Simulation summary

Calculations on Pd [Fm-3m] (+0.8% uniaxial deformation along [111]) with DFT-HSE06 yield a calculated band gap of 0.00 eV. Measurements on unstrained Pd (Fm-3m) find a band gap of 0 eV (a metal, no gap). With PBEsol+D3, we obtain for GaBNP [Pmc2_1] (uniaxial strain ∥ [100]: -3.6%, transverse dimensions constant) a calculated band gap of 0.23 eV. Calculations on YGe2TaO8 [I-4] with r2SCAN+D3(BJ)-ATM yield a calculated band gap of 3.98 eV. Calculations on Ti4In2CO [P-3m1] with DFT-HSE06 yield a calculated band gap of 0.00 eV. With r2SCAN0, we obtain for Ca2AlGeP [P21/m] a calculated band gap of 1.30 eV. With DFT (LDA), we obtain for TeS2 [C2] (at a pressure of 1 GPa) a calculated band gap of 0.87 eV. Calculations on Mg2Hf2Ti [I4/mmm] with r2SCAN+SOC yield a calculated band gap of 0.00 eV. Calculations on ordered MgS0.2Se0.8 [Immm] with B1WC yield a calculated band gap of 2.79 eV. Calculations on AgNa2LaI6 [R3] (cell parameters taken from KNa2LaI6) with DFT-HSE06 yield a calculated band gap of 4.17 eV. With WC+SOC, we obtain for ZrRu2Ge [P4/mmm] a calculated band gap of 0.00 eV. Calculations on delta-WN [P-6m2] with HSEsol yield a calculated band gap of 0.00 eV. Calculations on BaSrTiNbO6 [F-43m] (on the lattice of BaSrZrNbO6) with SCAN yield a calculated band gap of 0.00 eV.